cubic PPdY (space group #216) / PBEsol (remark: doubtful) / εs: 18.7